Simulation summary

According to LAK on r2SCAN geometries, an O atom (bonded to 1 In, 1 Ga and 1 Zn; 1.76 Å from the defect) at interstitial H (charge +1; as a hydroxyl; nearest metals Ga at 2.5 Å, Zn at 2.5 Å, Zn at 2.5 Å, Zn at 2.6 Å and Ga at 3.0 Å) in InGaZnO4 in the amorphous phase (remark: such values missed their lab check; a learned potential made the glass) has a quadrupole coupling C_Q of ¹⁷O of -2.96 MHz.